DFT results

PBEsol on HSE06 geometries predicts that Sn on Hf's site next to Ta on Hf's site in monoclinic HfO2 (P21/c) (charge 0, spin 1/2, about C1 symmetry, nucleus: O with 2 Hf at 2.02 to 2.10 Å and 1 Sn at 2.08 Å, 2.08 Å from the atom with the most spin) (remark: this charge is never the stable one) has an a_iso(¹⁷O) of -56.9 MHz, an anisotropic ¹⁷O hyperfine coupling constant b (A∥ = a + 2b) of -8.62 MHz, a ¹⁷O NQCC of -2.95 MHz and a Voronoi spin population of the atom of 0.060 electrons.
r²SCAN+rVV10 gives the band of the scissor of NH2 bonded to Si (mixed with the scissor of NH2 bonded to Hf; the lower in wavenumber of 2 such; one mode per cell) at the reacting site before the step N-HfCl(NH2)2* + NH3 → N-Hf(NH2)3* + HCl (earlier: HfCl4 binds at N-H and loses Cl as HCl, then NH3 replaces the grafted group's Cl with NH2, releasing HCl (twice)) on β-Si3N4(0001) with 6.0 NH2/nm² and 6.0 NH/nm² (1.5 nm² cell) (remark: not checked against measurements) a surface-normal component of the infrared intensity per cell of 11 km/mol.